DFT results

Compound, Symmetry, Case, Method, Remark, Result
V5KS8, #12, "neutral vacancy on the sulfur sublattice (site 1 of 4), 28-atom cell, from the pure elements", PET-OMat-S (machine-learned potential), -, formation energy 2.49 eV
Sb4SSe3Te2, #8, "neutral vacancy on the selenium sublattice (site 2 of 3), 30-atom cell", vdW-DF-C09, "doubtful: the cells may differ in a second way, such as a distortion that only some of them made, so their differences needn't come from the stated change", calculated largest gap near E_F 0.248 eV; calculated energy of the lowest unoccupied state relative to the highest occupied state 0.248 eV